| formula | functional | remark | result |
|---|---|---|---|
| 2D heterostructure SnSe/MoSSe | r2SCAN+rVV10 with HSE06 band edges | this method failed a lab check: barrier for holes | valence band offset ΔEv (positive if lower in SnSe) -0.810 eV |
| 2D heterostructure WSi2N4/ZrSe3 | r2SCAN+rVV10 with HSE06 band edges | this method failed a lab check: barrier for holes | valence band offset ΔEv (positive if lower in WSi2N4) -0.0964 eV |
| Ti5Te4(100) [I4/m]/Pd2B(101) [Pnnm] stack | r2SCAN+rVV10 | - | ideal work of separation (W_sep) 1.07 J/m^2; shortest film–substrate distance 2.44 Å; contact potential difference Φ(Ti5Te4) − Φ(Pd2B) -1.39 eV |
| Re(10-10) [P63/mmc]/Sm2O2S(01-11) [P-3m1] stack | r2SCAN+rVV10 | this method failed a lab check: work of separation | ideal work of separation (W_sep) 1.47 J/m^2 |
| CdGeAs2(101) [I-42d] deposited on MoSe2(0001) [P63/mmc] | r2SCAN+rVV10 with HSE06 band edges | - | valence band offset ΔEv (positive if lower in MoSe2) 0.534 eV; conduction band offset ΔEc (positive if lower in MoSe2) -0.414 eV |
| LiBr(100) [Fm-3m] deposited on SrTiO3(100) [Pm-3m] | r2SCAN+rVV10 with HSE06 band edges | - | valence band offset ΔEv (positive if lower in SrTiO3) 0.698 eV; conduction band offset ΔEc (positive if lower in SrTiO3) 3.50 eV |
| Ni(111) [Fm-3m]/Ti(0001) [P63/mmc] stack | r2SCAN+rVV10 | - | shortest film–substrate distance 2.27 Å |
| LaAlO3(10−10) (rhombohedral perovskite structure)/Os(0001) interface | r2SCAN+rVV10 | - | separation between the metal and substrate slabs 2.01 Å |
| Hf(0001) [P63/mmc]/RuAl(111) [Pm-3m] stack | r2SCAN+rVV10 | - | ideal work of separation (W_sep) 5.69 J/m^2; shortest film–substrate distance 2.34 Å; contact potential difference Φ(Hf) − Φ(RuAl) 0.110 eV |
| Au(100) [Fm-3m]/Sr3Ti2O7(001) [I4/mmm] | r2SCAN+rVV10 with HSE06 band edges | this method failed a lab check: a barrier's change between two metals on one substrate | n-SBH 1.68 eV; p-SBH 1.77 eV |
| MgPd(100) [Pm-3m]/ScPO4(110) [I41/amd] stack | r2SCAN+rVV10 | this method failed a lab check: work of separation | ideal work of separation (W_sep) 0.821 J/m^2 |
| fcc aluminium | DFT-r2SCAN | - | enthalpy of formation 0.00 eV/atom |
| Pd3S(001) [Cmcm]/Ti9Se2(010) [Pbam] stack | r2SCAN+rVV10 | - | ideal work of separation (W_sep) 2.80 J/m^2; shortest film–substrate distance 2.41 Å; contact potential difference Φ(Pd3S) − Φ(Ti9Se2) 0.587 eV |
| MgTe2O5(001) [Pbcn] deposited on Y2Ti2O7(110) [Fd-3m] | r2SCAN+rVV10 with HSE06 band edges | - | valence band offset ΔEv (positive if lower in Y2Ti2O7) 2.00 eV; conduction band offset ΔEc (positive if lower in Y2Ti2O7) 0.774 eV |
| F-43m CdTe(110) on I-42d AgInTe2(110) | r2SCAN+rVV10 with HSE06 band edges | - | valence band offset ΔEv (positive if lower in AgInTe2) -0.253 eV; conduction band offset ΔEc (positive if lower in AgInTe2) 0.241 eV |
| Ca3BN3(110) [P4/mmm]/ZnSnF6(01-12) [R-3] stack | r2SCAN+rVV10 | - | ideal work of separation (W_sep) 0.645 J/m^2; shortest film–substrate distance 2.25 Å; interface dipole -2.97 eV |